According to DFT-PBE, MnRuCo2Si2 [P-3m1, #164] has a formation energy of -0.45 eV/atom.
According to DFT (LDA), Nb2W2Se7Te [Cm, #8] (remark: doubtful: it includes the strain energy of another functional's geometry) has a formation energy of -0.68 eV/atom.
According to WC, NaCu3Ru2S6 [C2/m, #12] has a formation energy of -0.28 eV/atom.
At the DFT-PBEsol level, HfZrW2O8 [C222, #21] shows a formation energy of -2.57 eV/atom.
At the DFT-PBE level, TaSnSe4 [P-3m1, #164] (remark: doubtful: it includes the strain energy of another functional's geometry) shows a formation energy of -0.49 eV/atom.
According to SevenNet-l3i5 (machine-learned potential), Zn3SiO5 [R3m, #160] has a formation energy of -1.71 eV/atom.
At the DFT (LDA) level, Y6ScInN8 [C2/m, #12] shows a formation energy of -1.90 eV/atom.
At the SevenNet-l3i5 (machine-learned potential) level, SrSiCO [P3m1, #156] shows a formation energy of 0.01 eV/atom.
At the DFT-PBEsol level, Mo4RuCo [R-3m, #166] shows a formation energy of 0.71 eV/atom.
At the DFT-PBEsol level, Au3Bi2PS6 [P-3m1, #164] shows a formation energy of -0.05 eV/atom.
According to SevenNet-0+D3(BJ) (machine-learned potential), SrPbF4 [P4/nmm, #129] has a formation energy of -3.04 eV/atom.
According to DFT-PBEsol, Cd2ZnTe3 [I-4m2] has a formation energy of -0.38 eV/atom.